wurtzite-type ZnO with lithium substituted on 4.17% and indium on 4.17% of the cation sites (0 GPa, Zn44Li2In2O48 quasirandom supercell, single configuration) was studied in r²SCAN (remark: not checked against measurements), where its static k value perpendicular to the c-axis at fixed strain equals 8.94 and its static dielectric constant along c at fixed strain equals 9.91.

wurtzite-type GaN with zinc substituted on 8.33% and germanium on 8.33% of the cation sites (0 GPa, Ga40Zn4Ge4N48 quasirandom supercell, single configuration) was studied in HSE06 (remark: not checked against measurements), where its static k value perpendicular to the c-axis at fixed strain equals 9.53 and its static dielectric constant along c at fixed strain equals 10.66.

Within PBEsol, wurtzite-type AlN with zinc substituted on 8.33% and hafnium on 8.33% of the cation sites ((0001) epitaxial film, -1% biaxial strain, alloy modeled by one Al40Zn4Hf4N48 SQS) (remark: not checked against measurements) is found to have a static k value perpendicular to the c-axis at fixed strain of 8.96 and a static dielectric constant along c at fixed strain of 11.86.

Within LDA, wurtzite Al0.67Sc0.33N with Mg on 4.17% of the cation sites and Hf on 4.17% of the cation sites (stress-free, one quasi-random Al28Sc16Hf2Mg2N48 cell) is found to have a static k value perpendicular to the c-axis at fixed strain of 9.98 and a static dielectric constant along c at fixed strain of 14.81.

wurtzite GaN doped with 16.7% Gd on the cation sites ((0001) epitaxial film, 0% biaxial strain, alloy modeled by one Ga40Gd8N48 SQS) was studied in r²SCAN (remark: not checked against measurements), where its static k value perpendicular to the c-axis at fixed strain equals 10.92 and its static dielectric constant along c at fixed strain equals 12.74.

wurtzite-type AlN (-2% biaxial strain in the (0001) plane of the film) was studied in r²SCAN (remark: not checked against measurements), where its static k value perpendicular to the c-axis at fixed strain equals 7.47 and its static dielectric constant along c at fixed strain equals 8.84.

wurtzite Al0.75Sc0.25N with Ga on 8.33% of the cation sites ((0001) film at +3% biaxial strain, one quasi-random Al32Sc12Ga4N48 cell) was studied in r²SCAN (remark: not checked against measurements), where its static k value perpendicular to the c-axis at fixed strain equals 9.81 and its static dielectric constant along c at fixed strain equals 14.12.

wurtzite AlN doped with 16.7% Lu on the cation sites ((0001) epitaxial film, +2% biaxial strain, alloy modeled by one Al40Lu8N48 SQS) was studied in LDA (remark: not checked against measurements), where its static k value perpendicular to the c-axis at fixed strain equals 9.23 and its static dielectric constant along c at fixed strain equals 12.09.